r2SCAN+rVV10 run on non-crystalline SiOCN with 11 atom % H (represented by Si₄₀O₄₀N₁₈C₁₀H₁₄), reaction Si-O + HBr → Si-Br + H-O of one molecule with one Si-O bond, cleavage of one 1.67 Å bond chosen for a low-lying product, between an attacked Si bonded to 3 O and 1 C and a leaving O bridging 2 Si at an angle of 153° (remark: not checked against measurements; the glass is a bond-switching model) finished: energy of the molecule beside the bond before it reacts (relative to the free gas and the empty glass) = -0.58 eV
r2SCAN+rVV10 run on Si₃₀C₁₀O₅₅H₃₀ supercell representing OSG (SiCOH) with 1 terminal methyl per 3 Si, reaction Si-CH3 + H2S → Si-SH + CH4 of one molecule with one Si-CH3 bond, scission of one 1.84 Å bond chosen for its low-energy product, with 3 O and 1 C around the attacked silicon and 3 H and 1 Si around the leaving carbon, whose other bonds lie 110°, 111° and 112° from it (remark: not checked against measurements; the glass is a bond-switching model) finished: energy of the molecule beside the bond before it reacts (relative to the free gas and the empty glass) = -0.44 eV